First-principles data

With DFT-PBEsol, we obtain for a CuInP2S6-type monolayer of CuInP2S6 (at +2% biaxial strain, relaxed from a polar start, dipole pointing up) (remark: not checked against measurements) a lattice const. of 6.169 angstrom, a thickness t between the top and bottom planes of atoms of 3.33 angstrom, an out-of-plane 2D polarization (positive upward) of 3.850 pC/m, an electrostatic potential step ΔV (upper minus lower vacuum) of 0.434 V and a mean in-plane 2D stress (positive if tensile) of 1.59 N/m.
Calculations on a 5-layer stack of BN in Ab Ca Bc Ca Ab stacking (sites lettered from the bottom, anions in capitals) with DFT (LDA) (remark: not checked against measurements) yield a lattice parameter fixed to that of the isolated monolayer of 2.489 angstrom, a potential step (top vacuum minus bottom vacuum) of 0.0 mV and an out-of-plane 2D polarization (positive upward) of 0.000 pC/m.
With rev-vdW-DF2, we obtain for a bilayer of GaSe-type Ga2SSe (Se-Ga-Ga-S from the bottom) on H-MoTe2 sliding from AbA BccB to AbA CaaC stacking (sites lettered from the bottom, anions in capitals, strained to a common lattice) (remark: not checked against measurements) a lattice const. of 3.603 angstrom, a change in the vacuum-to-vacuum electric potential difference, top minus bottom of 72.3 mV and a switchable vertical polarization in 2D (half the absolute difference in areal dipole density between the two states) of 0.320 pC/m.
With DFT (LDA), we obtain for a parallel bilayer of H-MoTe2 sliding from AbA BcB to AbA CaC stacking (at +2% biaxial strain, sites lettered from the bottom, anions in capitals) (remark: not checked against measurements) a cell parameter a (kept at the isolated-layer value, including the applied strain) of 3.534 angstrom, a change in the vacuum-to-vacuum electric potential difference, top minus bottom of 165.7 mV, a switchable vertical polarization in 2D (half the absolute difference in areal dipole density between the two states) of 0.733 pC/m, a sliding activation barrier Ea of 30.13 meV per unit cell, a sliding energy barrier per unit area of 2.786 meV/Å² and a τ_max for interlayer sliding of 700 MPa.
Calculations on a 5-layer stack of WS2 in AbA BcB CaC AcA CaC stacking (sites lettered from the bottom, anions in capitals) with optB86b-vdW (remark: not checked against measurements) yield a lattice parameter fixed to that of the isolated monolayer of 3.168 angstrom, an interlayer binding energy per van der Waals gap of 25.26 meV/Å², a potential step (top vacuum minus bottom vacuum) of -115.4 mV and an out-of-plane 2D polarization (positive upward) of -1.022 pC/m.
With optB86b-vdW, we obtain for an antiparallel bilayer of WSi2N4 on MoSi2N4 sliding from AbBcBbA BaAcAaB to AbBcBbA CbBaBbC stacking (sites lettered from the bottom, anions in capitals, strained to a common lattice) (remark: not checked against measurements) a lattice const. of 2.906 angstrom, a change in the vacuum-to-vacuum electric potential difference, top minus bottom of -0.3 mV and a switchable vertical polarization in 2D (half the absolute difference in areal dipole density between the two states) of 0.001 pC/m.
With r²SCAN+rVV10, we obtain for a 5-layer stack of MoS2 in AbA BcB AbA BcB CbC stacking (sites lettered from the bottom, anions in capitals) a lattice parameter fixed to that of the isolated monolayer of 3.171 angstrom.
Calculations on an AbA-BcB-CaC-stacked MoS2/WS2/MoS2 heterotrilayer (bottom layer first) (sites lettered from the bottom, anions in capitals, strained to a common lattice) with optB86b-vdW (remark: not checked against measurements) yield a lattice const. of 3.164 angstrom, an interlayer binding energy per van der Waals gap of 25.02 meV/Å², a potential step (top vacuum minus bottom vacuum) of -115.7 mV and an out-of-plane 2D polarization (positive upward) of -1.024 pC/m.
With DFT (LDA), we obtain for a stack of two identically oriented MoSe2 monolayers gliding from the AbA BcB to the AbA CaC arrangement (at +2% biaxial strain, sites lettered from the bottom, anions in capitals) (remark: not checked against measurements) a cell parameter a (kept at the isolated-layer value, including the applied strain) of 3.309 angstrom, a change in the vacuum-to-vacuum electric potential difference, top minus bottom of 159.1 mV, a switchable vertical polarization in 2D (half the absolute difference in areal dipole density between the two states) of 0.704 pC/m, a sliding activation barrier Ea of 22.75 meV per unit cell, a sliding energy barrier per unit area of 2.399 meV/Å² and a τ_max for interlayer sliding of 643 MPa.
With rev-vdW-DF2, we obtain for a stack of MoSe2, WSe2 and WSe2 (bottom to top) in AbA CaC AbA stacking (sites lettered from the bottom, anions in capitals, strained to a common lattice) (remark: not checked against measurements) a lattice const. of 3.297 angstrom, an interlayer binding energy per van der Waals gap of 22.43 meV/Å², a potential step (top vacuum minus bottom vacuum) of 41.9 mV and an out-of-plane 2D polarization (positive upward) of 0.371 pC/m.
Calculations on a parallel InSe homobilayer undergoing a sliding-induced stacking transition from AbbA BccB to AbbA CaaC (under a vertical pressure of 1 GPa, sites lettered from the bottom, anions in capitals) with r²SCAN+rVV10 (remark: not checked against measurements) yield a lattice parameter fixed to that of the isolated monolayer of 4.005 angstrom, a change in the vacuum-to-vacuum electric potential difference, top minus bottom of 7.0 mV, a switchable vertical polarization in 2D (half the absolute difference in areal dipole density between the two states) of 0.031 pC/m, a sliding activation barrier Ea of 30.34 meV per unit cell, a sliding energy barrier per unit area of 2.184 meV/Å² and a τ_max for interlayer sliding of 473 MPa.
Calculations on a bilayer of WSSe (S-W-Se from the bottom) on MoSe2 sliding from AbA BaB to AbA CbC stacking (sites lettered from the bottom, anions in capitals, strained to a common lattice) with optB86b-vdW (remark: not checked against measurements) yield a lattice const. of 3.259 angstrom, a change in the vacuum-to-vacuum electric potential difference, top minus bottom of -14.7 mV and a switchable vertical polarization in 2D (half the absolute difference in areal dipole density between the two states) of 0.065 pC/m.
With optB86b-vdW, we obtain for an antiparallel bilayer of ZrSe2 sliding from AbC AcB to AbC BaC stacking (at -2% biaxial strain, sites lettered from the bottom, anions in capitals) (remark: not checked against measurements) a cell parameter a (kept at the isolated-layer value, including the applied strain) of 3.688 angstrom, a C11 (2D, monolayer) of 76.1 N/m and a C12 (2D, monolayer) of 17.3 N/m.
With rev-vdW-DF2, we obtain for a 5-layer stack of WSe2 in AbA CaC BcB CaC AcA stacking (sites lettered from the bottom, anions in capitals) (remark: not checked against measurements) a lattice parameter fixed to that of the isolated monolayer of 3.299 angstrom, an interlayer binding energy per van der Waals gap of 22.63 meV/Å², a potential step (top vacuum minus bottom vacuum) of 53.3 mV and an out-of-plane 2D polarization (positive upward) of 0.472 pC/m.
Calculations on a bilayer of H-MoSTe (Te-Mo-S from the bottom) on WSe2 sliding from AbA BcB to AbA CaC stacking (sites lettered from the bottom, anions in capitals, strained to a common lattice) with rev-vdW-DF2 (remark: not checked against measurements) yield a lattice const. of 3.319 angstrom, a change in the vacuum-to-vacuum electric potential difference, top minus bottom of 76.2 mV and a switchable vertical polarization in 2D (half the absolute difference in areal dipole density between the two states) of 0.337 pC/m.
Calculations on a bilayer of α-In2Se3-type Ga2Se3 (fourfold side down) sliding from AbBcA BaAcB to AbBcA CbBaC stacking (sites lettered from the bottom, anions in capitals) with optB86b-vdW (remark: not checked against measurements) yield a lattice parameter fixed to that of the isolated monolayer of 3.800 angstrom.